According to r²SCAN, In5Pb (Cmmm) has a bulk elastic modulus of 42 GPa. According to r²SCAN, Li2GeO3 (Cmc21) has a bulk elastic modulus of 76 GPa. According to r²SCAN+rVV10, BaTl2Sb (P4mm) has a bulk elastic modulus of 31 GPa. At the r²SCAN level, ScU4N5 (R-3m) shows a bulk elastic modulus of 188 GPa. According to r²SCAN, Mg7Al22O40 (Cm) has a bulk elastic modulus of 202 GPa. At the r²SCAN+rVV10 level, Ga2AlAsTe3 (Cm) shows a bulk elastic modulus of 44 GPa. According to r²SCAN, Mg2NbN3 (P21/c) has a bulk elastic modulus of 167 GPa. According to r²SCAN+rVV10, Sc3B4 (R-3m) has a bulk elastic modulus of 140 GPa.